First-principles data

With DFT (r2SCAN), we obtain for KRhGeSeS$_{3}$ (R$\bar{3}$) a magnetic moment of 0.00 μB per atom. With DFT (r2SCAN), we obtain for intermetallic ZrNbGa$_{4}$ (C2/m) a volume of 16.9 Å³ per atom. With DFT (r2SCAN), we obtain for the scandium hafnium nitride Sc$_{5}$Hf$_{4}$N$_{6}$ (R$\bar{3}$m) a density of 8.31 g/cm³, an energy above competing phases of 31 meV/atom, a cohesive energy of 6.68 eV/atom and a states at Fermi level of 0.15 per eV per atom. With a learned potential, on a structure that the potential relaxed and DFT didn't, we obtain for ZnAu2AlTe4 (I-42m) a volume by a learned potential, on a structure that it relaxed and DFT didn't of 28.69 Å³ per atom, a formation energy by a learned potential, on a structure that it relaxed and DFT didn't of -0.243 eV per atom and an energy above rivals by a learned potential, on a structure that it relaxed and DFT didn't of 106 meV per atom.